{"compound": "H:Si0.5Ge0.5(100)-(2×1) with both atoms of every dimer singly H-terminated", "system": "surface Ge atom (bonded to H and 2 Ge, and to In of the adsorbate; 0.1 Å above the adsorbate-free surface's top heavy atom) beside reacted InCl3 (inserted into a surface Ge-Si bond), 0.82 nm⁻² coverage", "method": "r2SCAN ΔSCF on r2SCAN+rVV10 geometries", "remark": "its lab check passed, but had no case like this; one random arrangement of the alloy; a 3p hole stands in for the 3d one; other products may be lower", "Ge 3d5/2 core ionization energy (relative to the vacuum level of the surface with no adsorbate, calibrated using one experimental peak) [eV]": 33.80, "EB(Ge 3d5/2) − EB(substrate Ge 3d5/2) [eV]": 0.16, "initial-state contribution to the Ge 3d5/2 core-level shift relative to the substrate peak [eV]": -0.01, "screening component of the substrate-referenced germanium 3d5/2 binding-energy shift [eV]": 0.17}
{"compound": "gamma-InSe", "space_group": "R3m", "system": "interstitial Au", "method": "r2SCAN+rVV10 with HSE06 band edges", "remark": "a lower state may be missing", "upper limit of the stable charge-state range [e]": 1, "lowest stable defect charge state [e]": -1}
{"compound": "amorphous InGaZnO_x (In/Ga/Zn molar ratio 1/4/1)", "system": "In atom (bonded to 6 O at 2.07 to 2.33 Å), quenched sample no. 7, free of defects", "method": "r2SCAN", "remark": "such values missed their lab check, which had only other elements; a learned potential made the glass", "¹¹⁵In nuclear quadrupole coupling constant (C_Q) [MHz]": 108, "η (EFG)": 0.31}
{"compound": "isolated W adatom at a close-packed step edge of Rh(100)", "method": "PBEsol", "remark": "the same calculation in r2SCAN+rVV10 missed its lab check on barriers; the adatom is metastable, as it's lower once it enters or rearranges the surface", "terrace hopping barrier, upper terrace [eV]": 1.671, "ledge diffusion barrier, hopping at the foot of the step [eV]": 1.061, "step-down diffusion barrier via the hopping mechanism, relative to the upper-edge site [eV]": 2.252, "Ehrlich-Schwoebel (ES) barrier, hopping mechanism, as descent saddle minus terrace saddle [eV]": 0.920, "exchange barrier for interlayer transport down the step, measured from the upper-edge site [eV]": 0.508, "Ehrlich-Schwoebel (ES) barrier, exchange mechanism, as descent saddle minus terrace saddle [eV]": -0.825}
{"compound": "regular Si-Si bond decorated with 2 Cl near the Si(001)/nitrided SiO2 interface", "system": "at a depth of 1.2 Å in the Si from interface 1", "method": "TASK", "remark": "one site in one model; one charge is only metastable; the defect moves or rebonds away from this site; the same calculation in HSE06 missed its lab check", "(+1/0) charge transition level above the Si VBM [eV]": -0.71, "(0/-1) charge transition level above the Si VBM [eV]": 1.05}
{"compound": "cubic yttria", "system": "Mn-on-Y substitution, Y site with 6 O ligands, mean bond length 2.28 Å, net spin moment 4 μB when the charge is +2 and 3 μB when it is +1", "method": "DD-r2SCAN", "remark": "the same atoms are lower as another defect; such values missed their lab check", "photon energy of vertical emission on electron capture at charge +2, if radiative [eV]": 4.45}
{"compound": "a-SiOCN (11 at.% H, Si40O40N18C10H14 supercell)", "system": "reaction Si-C + CH3OH → Si-OCH3 + H-C of one molecule with one Si-C bond, average of 3 typical bonds", "method": "PBE0-D3(BJ) on r2SCAN+rVV10 geometries", "remark": "barely checked against measurements; the glass is a bond-switching model; probably about 0.2 eV too low, to judge by coupled cluster on molecules", "ETS (vs. free gas + empty glass) [eV]": 2.36, "barrier height from the molecule's lowest-energy configuration adjacent to the bond [eV]": 2.87}
{"compound": "β-silicon carbide", "system": "Mo-on-Si substitution, 3C polytype, charge +1, spin 1/2, about D2d symmetry, nucleus: C with 4 Si at 1.88 to 1.89 Å, 3.63 Å from the atom with the most spin, mean of 4 alike", "method": "PBEsol on HSE06 geometries", "¹³C isotropic hyperfine parameter a_iso [MHz]": -0.79, "anisotropic ¹³C HFC A_aniso (A∥ = A_iso + 2A_aniso) [MHz]": 0.20, "local spin population from Voronoi analysis [electrons]": 0.000}